Simulation summary

compound & theory & dipole moment difference between excited and ground states [D] \\
\hline
(+1, 0)%-strained hexagonal BN with atoms B(0,0), B(1,0), B(1,1), N(0,-1), N(0,0) and N(1,1) replaced by C, N(2,1) by O and B(1,-1) by Be & r2SCAN Berry phase and orbital centroids & 3.71 \\